DFT results

At the r2SCAN meta-GGA level, N<sub>O</sub> (1-fold site) in tetragonal O<sub>3</sub>PbV (1 in 18) shows a net spin moment of the cell of 1 μB and a largest spin moment on one atom of 0.959 μB.

At the DFT (PBEsol) level, In<sub>Si</sub> (site 2 of 2) in tetragonal ordered Si<sub>2.5</sub>Ge<sub>0.5</sub>N<sub>4</sub> (I-4) (20% In) shows a net spin moment of the cell of 0.986 μB and a largest spin moment on one atom of 0.108 μB.

At the optB88-vdW level, neutral V<sub>Ni</sub> in trigonal Ni<sub>2</sub>PS<sub>6</sub>Sb (P31m) (30-atom cell) (remark: doubtful: the moment doesn't fit the electron count, so bands are partly filled on this k-mesh) shows a net spin moment of the cell of 1.187 μB and a largest spin moment on one atom of 0.162 μB.

According to DFT-LDA, O<sub>N</sub> (next to 3 Ge) in hexagonal ordered Ge<sub>1.5</sub>Si<sub>1.5</sub>N<sub>4</sub> (P-6) (6.25% O) (remark: doubtful) has a net spin moment of the cell of 0.000 μB and a largest spin moment on one atom of 0.000 μB.